[r2SCAN] Y6FeSi2S14 [P3, no. 143], (10-10)-oriented surface, terminated by S over S and Y, from the bulk band edges: ionization energy = 5.20 eV
[r2SCAN] LuTaO4 [I41/a, no. 88], (001)-oriented surface, terminated by 2 O over LuTa, from the bulk band edges: ionization energy = 7.97 eV